DFT results

Calculations on one impact of a neutral 50 eV Ar atom on Si(100)-(2×1), with one H on each dimer atom (incident along the normal, aimed at a point 0.1 Å from the middle of the widest gap between the top atoms, on a line that passes 1.91 Å from Si 1.2 Å below the top and 0.15 Å from Si 2.5 Å below the top, slab at 0 K, depths below the host's highest atom, negative above it) with r2SCAN molecular dynamics (remark: one trajectory, not a mean) yield a kinetic energy of the slab (at 0.8 fs) of 0.00 eV, a kinetic energy of the slab (at 5 fs) of 0.00 eV, a kinetic energy of the slab (at 9.2 fs) of 0.00 eV, a kinetic energy of the slab (at 13.4 fs) of 0.01 eV, a kinetic energy of the slab (at 17.6 fs) of 0.03 eV and a kinetic energy of the slab (at 22 fs) of 0.26 eV.